First-principles data

compound	symmetry	functional	result
orthorhombic Mn₂Rh₃Zn	No. 65	r2SCAN	bulk modulus 182 GPa
cubic K₂AgPdF₆	No. 225	r2SCAN	states at the Fermi level 0.13 per eV per atom
RbPd(SO4)2	P-1	r2SCAN	mean field temperature 61 K; Curie Weiss temperature 60 K
orthorhombic Li₄Ba₃Bi₄	No. 71	r2SCAN+rVV10	volume 30.1 Å³/atom
orthorhombic BaMgZn₂	No. 62	r2SCAN	bulk modulus 33 GPa
Ag2Au8Ge	P4/mmm	r2SCAN	field gradient Vzz (Ag) 0.57 ×10²¹ V/m²; field gradient's asymmetry (Ag) 0.00; field gradient Vzz (Ge) 1.53 ×10²¹ V/m²; field gradient's asymmetry (Ge) 0.00; quadrupole coupling size (Ge) 7.25 MHz; highest NQR line (Ge) 1.21 MHz
LiGeTaO5	P21/c	r2SCAN	field gradient Vzz (Li) -0.087 ×10²¹ V/m²; field gradient's asymmetry (Li) 0.14; quadrupole coupling size (Li) 0.084 MHz; highest NQR line (Li) 0.042 MHz; field gradient Vzz (Ge) -3.19 ×10²¹ V/m²; field gradient's asymmetry (Ge) 0.28
triclinic SrAgW₂O₈	No. 2	r2SCAN	shear modulus 36.3 GPa; Young's modulus 92.8 GPa; Poisson ratio 0.28; density 6.84 g/cm³; hydrostatic bulk modulus 52.2 GPa; universal anisotropy index 3.4
orthorhombic PdPt₂B	No. 74	r2SCAN	reflectance (450 nm) 48 %; reflectance (550 nm) 56 %; reflectance (633 nm) 58 %; reflectance (650 nm) 58 %
tetragonal ScHfTaO₆	No. 102	r2SCAN	quadrupole coupling size (Hf) 1179 MHz; highest NQR line (Hf) 241 MHz; field gradient Vzz (Ta) -15.3 ×10²¹ V/m²; field gradient's asymmetry (Ta) 0.70; quadrupole coupling size (Ta) 1173 MHz; highest NQR line (Ta) 238 MHz
monoclinic Sr₂(CN₂)I₂	No. 12	r2SCAN+rVV10	elastic constant (C11) 75.1 GPa; elastic constant (C12) 19.9 GPa; elastic constant (C13) 28.0 GPa; elastic constant (C22) 49.1 GPa; elastic constant (C23) 13.1 GPa; elastic constant (C33) 12.6 GPa
BaGa2GeS6	C2/c	r2SCAN+rVV10	band centre from the valence band top (filled shells, Ge 4s) -9.95 eV; electrons per atom (filled shells, Ge 4p) 2.2; electrons per atom (filled shells, S 3p) 4.7; band centre from the valence band top (filled shells, S 3p) -2.13 eV